Calculated properties

TaNiIr (Cmcm)
functional: DFT-r2SCAN
imaginary dielectric function ε2 (interband only) at 3 eV: 19
imaginary dielectric function ε2 (interband only) at 5 eV: 13

BaCaAg3 (Cmcm)
functional: DFT-r2SCAN
imaginary dielectric function ε2 (interband only) at 0.5 eV: 48
imaginary dielectric function ε2 (interband only) at 0.75 eV: 31
imaginary dielectric function ε2 (interband only) at 1 eV: 26
imaginary dielectric function ε2 (interband only) at 1.25 eV: 22
imaginary dielectric function ε2 (interband only) at 1.5 eV: 21
imaginary dielectric function ε2 (interband only) at 2 eV: 8.8

Ba₅In₂Al₃Sn (P6̄m2)
functional: DFT-r2SCAN
imaginary dielectric function ε2 (interband only) at 3 eV: 16
imaginary dielectric function ε2 (interband only) at 5 eV: 4.1

Nb₅Mo₄Zn (P4/mmm)
functional: DFT-r2SCAN
imaginary dielectric function ε2 (interband only) at 0.5 eV: 124
imaginary dielectric function ε2 (interband only) at 0.75 eV: 72
imaginary dielectric function ε2 (interband only) at 1 eV: 46
imaginary dielectric function ε2 (interband only) at 1.25 eV: 42
imaginary dielectric function ε2 (interband only) at 1.5 eV: 35
imaginary dielectric function ε2 (interband only) at 2 eV: 28

HfZrB₄ (Immm)
functional: DFT-r2SCAN
imaginary dielectric function ε2 (interband only) at 3 eV: 14
imaginary dielectric function ε2 (interband only) at 5 eV: 8.1

MgFeGa (P4/nmm)
functional: DFT-r2SCAN
imaginary dielectric function ε2 (interband only) at 3 eV: 14
imaginary dielectric function ε2 (interband only) at 5 eV: 8.4

Hf₂SbTe₂ (P2₁/m)
functional: r2SCAN+rVV10
imaginary dielectric function ε2 (interband only) at 0.5 eV: 24
imaginary dielectric function ε2 (interband only) at 0.75 eV: 18
imaginary dielectric function ε2 (interband only) at 1 eV: 16
imaginary dielectric function ε2 (interband only) at 1.25 eV: 15
imaginary dielectric function ε2 (interband only) at 1.5 eV: 10
imaginary dielectric function ε2 (interband only) at 2 eV: 11

La₃Rh₇Au₂ (R3̄m)
functional: DFT-r2SCAN
imaginary dielectric function ε2 (interband only) at 0.5 eV: 75
imaginary dielectric function ε2 (interband only) at 0.75 eV: 65
imaginary dielectric function ε2 (interband only) at 1 eV: 62
imaginary dielectric function ε2 (interband only) at 1.25 eV: 48
imaginary dielectric function ε2 (interband only) at 1.5 eV: 38
imaginary dielectric function ε2 (interband only) at 2 eV: 22